Simulation summary

## Au3TaS4 (#215)
r2SCAN meta-GGA results
net magnetic moment: 0.00 μB/atom

## Zr5In7Ga5Sn3 (#22)
r2SCAN meta-GGA results
density: 7.90 g/cm³
energy above competing phases: 37 meV/atom
cohesive energy: 3.84 eV/atom
states at Fermi level: 0.22 per eV per atom

## Pt3Rh4Se13 (P3)
r2SCAN+rVV10 results
volume: 19.9 Å³/atom

## LiGdHg5Cd5Te6Se6 (#1)
r2SCAN+rVV10 results
bulk modulus: 42 GPa

## SrThW4Si4C2 (#123)
r2SCAN meta-GGA results
theoretical band gap: 0.00 eV

## NaSH (P4/nmm)
r2SCAN+rVV10 results
formation energy: -0.79 eV/atom
measured: NaSH (II, R-3m): formation enthalpy -56.5 kcal/mol, or -0.817 eV/atom

## VMoN3 (#63), (0 1 0) surface plane
r2SCAN meta-GGA results
surface energy: 1.15 J/m2

## SrHgO2 (#166)
r2SCAN meta-GGA results
density: 6.57 g/cm³
cohesive energy: 3.84 eV/atom